Simulation summary

rev-vdW-DF2 run on the reaction CuI* + SiH3* → Cu* + SiH3I* on Cu(111) finished: transition-state Cu–I bond length for the bond being broken = 3.79 Å, r(I···Si) of the newly forming bond in the transition structure = 2.86 Å, magnitude of the TS imaginary frequency with the slab atoms held fixed = 131 cm-1, net Bader charge of the adsorbate at the transition state = -0.17 e, zero-point energy contribution to the forward activation barrier = -0.02 eV
rev-vdW-DF2 run on the reaction AlH2* + CuI* → AlH2I* + Cu* on Al-terminated θ-CuAl2(001) (remark: the surface itself rearranges) finished: transition-state Cu–I bond length for the bond being broken = 3.26 Å, r(Al···I) of the newly forming bond in the transition structure = 3.56 Å, magnitude of the TS imaginary frequency with the slab atoms held fixed = 26 cm-1, zero-point energy contribution to the forward activation barrier = 0.01 eV